{"compound": "clausthalite (PbSe)", "system": "Ru-on-Pb substitution", "method": "HSE06 hybrid DFT", "remark": "spin-orbit coupling matters here, and is left out; less sure for a partly filled d or f shell; this method missed its lab check", "transition level above valence band (+1/0) [eV]": 0.41, "transition level below conduction band (+1/0) [eV]": 0.31}
{"compound": "monoclinic HfO2", "space_group": "P21/c", "system": "Co on Hf's site, charge -2, 3 unpaired electrons, no free-carrier scattering, 1e20 defects/cm³, averaged over directions", "method": "HSE06 (partly with r2SCAN force constants) + T-matrix and Boltzmann transport", "remark": "the same calculation in r2SCAN missed its lab check on dopants that give free carriers; the defect's scattering is probably a little low; leaves out scattering by the defect's spin or reorientation; the host's anharmonic force constants fit less well than usual", "lattice thermal conductivity at 200 K [W/(m K)]": 16.9, "lattice thermal conductivity at 400 K [W/(m K)]": 8.57, "lattice thermal conductivity at 600 K [W/(m K)]": 5.94}
{"compound": "a-SiO2 surface at a coverage of 4.1 OH/nm²", "system": "band of the umbrella of CH3 bonded to C (mixed with the bend of CH bonded to two C and Ru; C-C stretch of CH bonded to two C and Ru; one mode per cell) at the reacting site before the step O-H* + O-Ru(EtCp)* → (O)2Ru* + EtCpH (earlier: Ru(EtCp)(dmpd) binds at O-H and loses dmpd as Hdmpd; dmpd = 2,4-dimethylpentadienyl), 1.5 nm² supercell", "method": "r2SCAN+rVV10", "remark": "such values missed their lab check in r2SCAN+rVV10; one small patch, and a learned potential made the glass", "harmonic wavenumber [cm-1]": 1387}
{"compound": "bare Si(100), with buckled dimers (p(2×2))", "system": "band of the symmetric N-C stretch of CH3 bonded to N (mixed with the rock of CH3 bonded to N; the higher in wavenumber of 2 such; 2 modes per cell) at the reacting site after the step HfCp(NMe2)3 → Hf(C5H5)(NMe2)2* + NMe2*, 1.2 nm² cell", "method": "r2SCAN+rVV10", "remark": "the product may have lower forms", "mean length of the stretching bonds [Å]": 1.453, "Cartesian force constant between the bond's two atoms (along the bond) [eV/Å²]": 19.7, "share of the named motion in the band [%]": 71}
{"compound": "Ir (fcc) sigma-3 (111)[1-10] symmetric tilt grain boundary containing Zn", "system": "most favorable segregation site, 1 solute per 0.77 nm²", "method": "r2SCAN meta-GGA", "shortest Zn-Ir distance from the solute [Å]": 2.72, "Bader charge of the Zn solute [e]": 0.69, "Voronoi volume of the Zn solute [Å³]": 14.3}
{"compound": "the gas-phase protolysis SiCl4 + CH3SH → SiCl3SCH3 + HCl", "method": "PW6B95-D3(BJ)//ωB97X-D3(BJ)", "remark": "the same calculation in ωB97M-V missed its lab check on activation energies", "activation enthalpy at 298 K (from separated reactants, singlet path) [kJ/mol]": 120.5}
{"compound": "β-Si3N4(10-10) with 4.5 NH2 and 4.5 NH per nm², after replacing 1.5 NH2 per nm² by Br", "system": "1.32 nm² cell", "method": "r2SCAN+rVV10", "shift of the vacuum level from the unmodified surface (against the potential deep in the slab) [eV]": 0.68}
{"compound": "ordered Hf0.5Zr0.5O2", "space_group": "P21", "system": "interstitial Fe atom, ordered phase of the alloy", "method": "r2SCAN with HSE06 band edges", "remark": "a lower state may be missing; less sure for a partly filled d or f shell; the host's gap may be too narrow", "transition level above valence band (-1/-2) [eV]": 5.04, "transition level below conduction band (-1/-2) [eV]": 0.66}